rVV10 predicts that monoclinic ordered CrBr₃.₅Cl₀.₅ (Cm) (lattice fixed to that of Mo₂Br₇Cl) has a magnetic moment of 0.41 Bohr magnetons per atom.

r2SCAN-L predicts that hexagonal Cr1 Mn1 P2 (P6₃/mmc) (lattice fixed to that of MnWP₂) has a magnetic moment of 0.56 Bohr magnetons per atom.

DFT (PBEsol) predicts that hexagonal Cr1 N5 Nb2 Ta2 (P6̄m2) has a magnetic moment of 0.04 Bohr magnetons per atom.

DFT (LDA) gives trigonal Br6 Ga1 In1 Mn1 (P312) a magnetic moment of 0.56 Bohr magnetons per atom.

DFT (r2SCAN) gives URhSb (F-43m) a magnetic moment of 0.67 Bohr magnetons per atom.

DFT (LDA) gives cubic Ni1 Re1 Sn1 (P4̄3m) a magnetic moment of 0.00 Bohr magnetons per atom.

PBEsol0 predicts that rhombohedral Cd1 F6 Mo1 (R3̄) ((0001) in-plane biaxial strain of +1.6%) has a magnetic moment of 0.25 Bohr magnetons per atom.

DFT (PBEsol) predicts that orthorhombic Co1 Mo1 Pt2 (Cmcm) (lattice fixed to that of MoRh₂Co) has a magnetic moment of 0.16 Bohr magnetons per atom.